Computed values

crystal & space group & theory & ΔE (vs. P-4m2 phase) [meV per atom] \\
\hline
orthorhombic ordered Hf0.5Zr0.5O2 & Cmmm, no. 65 & BLYP & -31.41 \\